DFT results

According to optB88-vdW//rev-vdW-DF2, the reaction Ru(Me-amd)2(CO)2* → Ru(CH3NC(CH3)NCH2)(Me-amd)(CO)2* + H* on Ru(10-15) precovered with 5.9 CO per nm² (1.69 nm² cell, Me-amd: N,N'-dimethylacetamidinate) (remark: the same calculation in rev-vdW-DF2 missed its lab check on clean surfaces' barriers; it binds differently on the clean surface) has a change in apparent activation energy relative to the clean surface, both measured from the gas phase of 0.59 eV.